Calculated properties

crystal, system, theory, remark, result
vitreous MgAl₂O₄, "one Kr atom, at one cell's bottleneck, in a ring of 5 Al, 1 Mg and 6 O atoms, centred 1.3 Å from the nearest atom of the undisturbed glass, closest contact Kr to O 2.50 Å", transition-state theory on r2SCAN+rVV10, not checked against measurements; a learned potential made the glass; bonds of the glass change; a lower path may be missing; uncertain by an order of magnitude or more; a real film may be far more permeable, "log10 of the permeability in mol/(m s Pa) (that cell's, dilute gas, 25 °C) -110.7; log10 of the permeability in mol/(m s Pa) (that cell's, dilute gas, 200 °C) -75.2; log10 of the permeability in mol/(m s Pa) (that cell's, dilute gas, 400 °C) -57.1"
vitreous Ga₂O₃, one Ar atom, transition-state theory on rev-vdW-DF2 on r2SCAN+rVV10 geometries, "not checked against measurements; a learned potential made the glass; uncertain by an order of magnitude or more; a real film may be far more permeable; in some cells a lower path may be missing, or the top is approximate, as no saddle converged, or one of the path's saddles is unconfirmed, so the barrier may be too low, or what the saddle joins is unconfirmed", "log10 of the permeability in mol/(m s Pa) (dilute gas, 25 °C, median over 5 cells) -85.1; log10 of the permeability in mol/(m s Pa) (dilute gas, 200 °C, median over 5 cells) -58.9; log10 of the permeability in mol/(m s Pa) (dilute gas, 400 °C, median over 5 cells) -45.7"
vitreous WO₃, "one H2 molecule, at the bottleneck in one periodic cell, closest contact 3.07 Å between H of the gas and O of the glass, opening centred 3.05 Å from the nearest atom of the undisturbed structure", transition-state theory on r2SCAN+rVV10, "not checked against measurements; a learned potential made the glass; its cells are open ones, with large voids; may be far too high, as there is hardly a barrier; a lower path may be missing; the top is approximate, as no saddle converged; uncertain by an order of magnitude or more; a real film may be far more permeable", "log10 of the permeability in mol/(m s Pa) (that cell's, dilute gas, 25 °C) -11.2; log10 of the permeability in mol/(m s Pa) (that cell's, dilute gas, 200 °C) -11.2; log10 of the permeability in mol/(m s Pa) (that cell's, dilute gas, 400 °C) -11.1"
vitreous InGaZnO₄, one Ar atom, transition-state theory on r2SCAN+rVV10, "not checked against measurements; a learned potential made the glass; uncertain by an order of magnitude or more; a real film may be far more permeable; in some cells the gas only turns or shifts at the saddle, or the barrier is only a lower bound for its path, or a lower path may be missing, or the top is approximate, as no saddle converged, or one of the path's saddles is unconfirmed, so the barrier may be too low", "log10 of the permeability in mol/(m s Pa) (dilute gas, 25 °C, median over 5 cells) -84.1; log10 of the permeability in mol/(m s Pa) (dilute gas, 200 °C, median over 5 cells) -58.3; log10 of the permeability in mol/(m s Pa) (dilute gas, 400 °C, median over 5 cells) -45.2"
vitreous TiO₂, "one triplet O2 molecule, at one cell's bottleneck, in a ring of 5 Ti and 5 O atoms, centred 1.63 Å from the nearest atom of the undisturbed glass, closest contact O to O 2.26 Å", transition-state theory on r2SCAN+rVV10, not checked against measurements; a learned potential made the glass; bonds of the glass change; the search can miss sites where the gas takes an electron or reacts; uncertain by an order of magnitude or more; a real film may be far more permeable, "log10 of the permeability in mol/(m s Pa) (that cell's, dilute gas, 25 °C) -59.1; log10 of the permeability in mol/(m s Pa) (that cell's, dilute gas, 200 °C) -43.1; log10 of the permeability in mol/(m s Pa) (that cell's, dilute gas, 400 °C) -34.9"
vitreous As₂Se₃, one NO molecule, transition-state theory on r2SCAN on r2SCAN+rVV10 geometries, "not checked against measurements; a learned potential made the glass; the search can miss sites where the gas takes an electron or reacts; uncertain by an order of magnitude or more; a real film may be far more permeable; in some cells a lower path may be missing, or what the saddle joins is unconfirmed, or the gas is partly an ion, which semilocal DFT favours, or the gas only turns or shifts at the saddle, or the barrier is only a lower bound for its path", "log10 of the permeability in mol/(m s Pa) (dilute gas, 25 °C, median over 5 cells) -28.1; log10 of the permeability in mol/(m s Pa) (dilute gas, 200 °C, median over 5 cells) -23.5; log10 of the permeability in mol/(m s Pa) (dilute gas, 400 °C, median over 5 cells) -21.1"
vitreous GeSe₂, "one HCl molecule, at one cell's bottleneck, in a ring of 10 Ge and 10 Se atoms, centred 2.49 Å from the nearest atom of the undisturbed glass, closest contact H to Se 2.03 Å", transition-state theory on r2SCAN+rVV10, not checked against measurements; a learned potential made the glass; may hold only below about 10^4 Pa; uncertain by an order of magnitude or more; a real film may be far more permeable, "log10 of the permeability in mol/(m s Pa) (that cell's, dilute gas, 25 °C) -20.1"
normal-density SiO₂ continuous random network generated by bond switching, "one HCl molecule, at the bottleneck in one periodic cell, closest contact 2.55 Å between H of the gas and O of the glass, opening centred 2.49 Å from the nearest atom of the undisturbed structure", transition-state theory on r2SCAN+rVV10, "not checked against measurements; the glass is a bond-switching model; the gas only turns or shifts at the saddle; the top is approximate, as no saddle converged; uncertain by an order of magnitude or more; a real film may be far more permeable", "log10 of the permeability in mol/(m s Pa) (that cell's, dilute gas, 200 °C) -19.9; log10 of the permeability in mol/(m s Pa) (that cell's, dilute gas, 400 °C) -18.4; log10 of the permeability in mol/(m s Pa) (that cell's, dilute gas, 900 °C) -16.7"
vitreous Si₄O₅N₂, "one H2O molecule, at one cell's bottleneck, in a ring of 7 Si, 3 N and 4 O atoms, centred 2.07 Å from the nearest atom of the undisturbed glass, closest contact H to O 1.73 Å", transition-state theory on r2SCAN+rVV10, "not checked against measurements; a learned potential made the glass; may hold only below about 10^2 Pa; for the intact gas, which may also react with the glass; a lower path may be missing; uncertain by an order of magnitude or more; a real film may be far more permeable", "log10 of the permeability in mol/(m s Pa) (that cell's, dilute gas, 25 °C) -33.3"
amorphous Hf2Si2O5N2, one N2 molecule, transition-state theory on PBE0-D3(BJ) on r2SCAN+rVV10 geometries, "not checked against measurements; a learned potential made the glass; for the intact gas, which may also react with the glass; uncertain by an order of magnitude or more; a real film may be far more permeable; in some cells the barrier is only a lower bound for its path, or the gas is partly an ion, which semilocal DFT favours", "log10 of the permeability in mol/(m s Pa) (dilute gas, 25 °C, median over 5 cells) -67.0; log10 of the permeability in mol/(m s Pa) (dilute gas, 200 °C, median over 5 cells) -48.0; log10 of the permeability in mol/(m s Pa) (dilute gas, 400 °C, median over 5 cells) -38.4; log10 of the permeability in mol/(m s Pa) (dilute gas, 900 °C, median over 5 cells) -28.6"